DFT results

Crystal & Space group & Case & Method & Result \\
\hline
ZrLaGe & I4/mmm & Ga-on-Ge substitution, site fraction 1/10 & PBEsol & density of states within about 0.4 eV of the Fermi level 1.206 states/eV per atom \\
Ge2SbTe2Se & Pm & - & HISS+SOC & density of states within about 0.4 eV of the Fermi level 0.184 states/eV per atom \\
SnIn2Au2Pd3 & R3m & Pt-on-Pd substitution (next to 4 Au, 4 In and 3 Pd), with 16.7% platinum & HSE06 & density of states within about 0.4 eV of the Fermi level 0.287 states/eV per atom \\
Mg3FeAl9Si5 & P31m & As substituting for Si (site 2 of 2), 1 in 15 & BLYP & density of states within about 0.4 eV of the Fermi level 0.241 states/eV per atom \\
MnFe2MgN & P4/mmm & - & r²SCAN & density of states within about 0.4 eV of the Fermi level 0.492 states/eV per atom; spin polarisation near the Fermi level -71.66 %; shear modulus (Hill average) 61.61 GPa; Young's modulus (Hill average) 162.8 GPa; elastic constant C11 285.6 GPa; elastic constant C12 128.9 GPa \\
V4NbB6 & Cmmm & Mo-on-vanadium substitution (site 2 of 2), site fraction 1/16 & r²SCAN & density of states within about 0.4 eV of the Fermi level 0.353 states/eV per atom \\
Ni6AuIn4Bi & P-6m2 & - & vdW-DF & density of states within about 0.4 eV of the Fermi level 0.569 states/eV per atom \\
Nb3Ge2 & P4/mbm & neutral Nb-on-Ge antisite, 30-atom cell & PBEsol & density of states within about 0.4 eV of the Fermi level 0.581 states/eV per atom \\